Calculated properties

Calculations on tetragonal ScGaAl2N4 (No. 111) (biaxial ε∥ = +0.5%, (001) plane) with r²SCAN+rVV10 yield an energy relative to the unstrained cell of 0.347 meV/atom and a mean in-plane stress, positive in tension of 1.060 GPa.